crystal  space group  case  method  EA [eV]
hexagonal hafnium sulfide (HfS2)  No. 194  two-dimensional structure, 2L  rVV10  5.99
monoclinic Mg4I5Br3  No. 8  two-dimensional structure, 2L  rSCAN  2.51